Task: estimate the r2SCAN result for a (100) slab of Al3Ga2Lu3O12 (No. 230) (remark: may be polar).
Answer: surface energy 2.49 J/m2

Q: What does r2SCAN give for a (02-21) slab of Al12Sc7Y9La3SbO48 (No. 146)?
A: The surface energy is 1.49 J/m2.

Task: estimate the r2SCAN result for the (0001) surface of Ba2SnWO6 (R-3) (remark: perhaps lowered by a distortion).
Answer: surface energy 0.28 J/m2

Q: What does r2SCAN give for a (01-11) slab of ZnCuLuAs2 (No. 156)?
A: The surface energy is 0.58 J/m2.